Calculated properties

compound & symmetry & case & method & remark & result \\
\hline
gallium nitride & #216 & slip by 1/2[110] on the (001) plane, between atomic planes 1.12 Å apart & LDA on r2SCAN geometries & not checked against measurements & unstable stacking-fault energy, also relaxed sideways 4834 mJ/m² \\
a free-standing (100) film of 6 cation layers cut from brookite (Pbca) TiO2 & - & indexed on a 9.2 × 5.4 × 5.1 Å cell, with 4 H2O taken up on each face per 28 Å² cell & r2SCAN+rVV10 & not checked against measurements & average Bader charge per cation in cation layer 1 from each surface, both sides averaged 2.32 e; average Bader charge per cation in cation layer 2 from each surface, both sides averaged 2.36 e; average Bader charge per cation in cation layer 3 from each surface, both sides averaged 2.35 e \\
vacancy-compensated Fe-doped Hf$_{0.5}$Zr$_{0.5}$O$_{2}$ in the antipolar Pbca structure, 6.25% Fe on cation sites, 1.56% V_O on O sites & - & stress-free, one quasi-random Hf15Zr15Fe2O63 cell & DFT-r2SCAN & not checked against measurements & minimum pseudocubic lattice parameter 5.021 Å; intermediate edge length of the pseudocubic cell 5.082 Å; longest pseudocubic lattice parameter 5.231 Å \\
H adatom on Ru(0001) precovered with 3.9 O atoms per nm² & - & 1.02 nm² cell & rev-vdW-DF2 & this method missed its lab check on clean surfaces & reaction energy of formation from gaseous H$_{2}$ -0.35 eV; adsorption energy difference from the bare surface (positive if weaker) 0.27 eV \\
HCO adsorbed on the (110) face of molybdenum already covered with 2.3 cyclopentadienyl ligands per square nanometer & - & 1.75 nm² cell & r2SCAN+rVV10//rev-vdW-DF2 & the same calculation in rev-vdW-DF2 missed its lab check on clean surfaces & energy of formation from CH$_{4}$(g), H$_{2}$O(g) and H$_{2}$(g) 0.29 eV \\
gaseous InCl2(NMe3) & - & name: dichloro(trimethylamine)indium & ωB97X-D3(BJ) & - & In–Cl interatomic distance (central atom to ligand) 2.379 Å; In–N interatomic distance 2.326 Å; angle Cl-In-Cl 114 deg; chlorine–indium–nitrogen angle 95 deg \\
Hf in place of one Pd atom 1.9 Å below the Pd(100) surface & - & - & r2SCAN+rVV10 on rescaled rev-vdW-DF2 geometries & the same calculation in rev-vdW-DF2 missed its lab check on pure metals & reaction energy ΔE for host + Hf(s) → Hf-substituted host + Pd(s) -4.57 eV; E$_{segr}$ from a like site at 3.9 Å depth to this site (negative if exothermic) -0.26 eV \\
Cl-Ge(100) surface (2×1, 1 Cl on each dimer atom) & - & etch step (*Ge)2(*GeCl)GeCl + H2O(g) + H2O(g) → (*Ge)2(*GeCl)Ge(OH) + HCl(g) + H2O(g) (H2O replacing Cl, with a second H2O as the proton's relay), 1.28 nm² cell & transition-state theory on HSE06-D3(BJ)//r2SCAN+rVV10 & r2SCAN+rVV10 missed its lab check on barriers; a higher saddle may lie on the way; a lower path may exist; the products lie above the transition state; the saddle may be that of another motion & log10 k (k in s⁻¹, reaction from the adsorbed state, 25 °C) -3.3; log10 k (k in s⁻¹, reaction from the adsorbed state, 250 °C) 2.9; log10 k (k in s⁻¹, reaction from the adsorbed state, 600 °C) 6.1 \\
bare copper(111) & - & reaction Ru(tmm)(CO)3 → Ru(CO)3* + tmm* (Ru(tmm)(CO)3 = tricarbonyl(trimethylenemethane)ruthenium) at a full inhibitor layer of benzotriazole (bound by benzotriazole → C6H4N3* + ½ H2; 4.7 per nm²), 1.48 nm² cell & optB88-vdW//r2SCAN+rVV10 & not checked against measurements; a surface atom is drawn up, over an unknown barrier; from a constrained structure, not a true saddle; its electronic state is in doubt & transition-state energy relative to the separated reactants 3.01 eV; activation energy from the adsorbed state 3.57 eV; ΔE$_{TS}$ = E$_{TS}$(with inhibitor) − E$_{TS}$(without inhibitor), best site on each surface 3.12 eV \\
A-lanthanum oxide & - & O self-interstitial (O$_\text{i}$), charge 0, on the O site with 6 La at 2.73 Å, atom: O with 1 O at 1.46 Å and 4 La at 2.45 to 3.14 Å, part of the defect & PBEsol ΔSCF on r2SCAN geometries & such values missed their lab check & O 1s core-level shift with respect to the site-averaged pristine bulk value 2.63 eV \\
HfSiO4 & I41/amd & Si on Hf's site, charge -1, spin 1/2, about C1 symmetry, nucleus: O with 1 Si at 1.61 Å and 1 Hf at 2.02 Å, 2.52 Å from the atom with the most spin & DFT-HSE06 & - & smallest-magnitude principal value of the ¹⁷O hyperfine tensor -16.7 MHz; principal component of A(¹⁷O) with the second-largest magnitude -16.7 MHz; principal component of A(¹⁷O) with the largest absolute value -30.8 MHz; core contribution to the ¹⁷O Fermi contact term 3.31 MHz \\
bare W(110) versus 4H-SiC(0001), with one H on each top Si atom & - & initial uptake of tetrakis(dimethylamido)hafnium after the inhibitor (dimethylamino)trimethylsilane (100 Pa; a full layer wherever it stays), precursor at 10 Pa & transition-state theory on rev-vdW-DF2//r2SCAN+rVV10 (no better than guessing on published processes) & this method missed its lab check on sticking probabilities; first steps on ideal surfaces, not a film's selectivity; this approach missed its lab check on selectivity; uptake on H-terminated SiC is rough; uptake on W(110) may be too high & log10 of the uptake rate on W(110) over that on H-terminated SiC (150 °C) 0.6; log10 of the uptake rate on W(110) over that on H-terminated SiC (250 °C) 0.2; log10 of the uptake rate on W(110) over that on H-terminated SiC (350 °C) 0.0 \\